First-principles data

| crystal | symmetry | theory | result |
|---|---|---|---|
| Zn₄CuBa | C2/m | DFT (r2SCAN) | mean Bader basin volume (Ba) 27.6 Å³; mean Bader basin volume (Cu) 17.6 Å³; mean Bader basin volume (Zn) 19.2 Å³ |
| TaZrO₄ | I4₁md | DFT (r2SCAN) | mean Bader basin volume (Zr) 10.7 Å³; mean Bader basin volume (Ta) 9.9 Å³; mean Bader basin volume (O) 13.3 Å³ |
| Sr4BiO6 | R-3c | DFT (r2SCAN) | mean Bader basin volume (Sr) 17.4 Å³; mean Bader basin volume (Bi) 14.5 Å³; mean Bader basin volume (O) 16.3 Å³ |
| WO2I2 | P4/mmm | r²SCAN+rVV10 | mean Bader basin volume (W) 10.8 Å³; mean Bader basin volume (O) 14.0 Å³; mean Bader basin volume (I) 45.2 Å³ |
| Cu₁₃Ni₂ | P-1 | DFT (r2SCAN) | mean Bader basin volume (Ni) 11.4 Å³; mean Bader basin volume (Cu) 11.2 Å³ |
| Fe₂WV₃ | Cmmm | DFT (r2SCAN) | mean Bader basin volume (V) 10.5 Å³; mean Bader basin volume (W) 19.0 Å³; mean Bader basin volume (Fe) 14.5 Å³ |
| Au₃RuSc₄ | P4/mmm | DFT (r2SCAN) | mean Bader basin volume (Sc) 10.7 Å³; mean Bader basin volume (Ru) 24.5 Å³; mean Bader basin volume (Au) 27.0 Å³ |
| SnInMg₁₄ | P4/mmm | DFT (r2SCAN) | mean Bader basin volume (Mg) 17.5 Å³; mean Bader basin volume (In) 58.4 Å³; mean Bader basin volume (Sn) 56.1 Å³ |
| Pt₂TmSi₂ | I4/mmm | DFT (r2SCAN) | mean Bader basin volume (Tm) 14.9 Å³; mean Bader basin volume (Pt) 21.4 Å³; mean Bader basin volume (Si) 13.1 Å³ |
| C₁₉H₁₁NO₂RuS | P-1 | r²SCAN+rVV10 | mean Bader basin volume (N) 11.8 Å³; mean Bader basin volume (H) 6.5 Å³; mean Bader basin volume (Ru) 13.2 Å³; mean Bader basin volume (C) 10.7 Å³; mean Bader basin volume (O) 19.5 Å³; mean Bader basin volume (S) 22.8 Å³ |
| NaNiPS4 | I4/mcm | DFT (r2SCAN) | mean Bader basin volume (Na) 10.4 Å³; mean Bader basin volume (Ni) 15.0 Å³; mean Bader basin volume (P) 10.2 Å³; mean Bader basin volume (S) 29.4 Å³ |
| NdGaO3 | Pnma | DFT (r2SCAN) | mean Bader basin volume (Nd) 15.6 Å³; mean Bader basin volume (Ga) 6.7 Å³; mean Bader basin volume (O) 11.8 Å³ |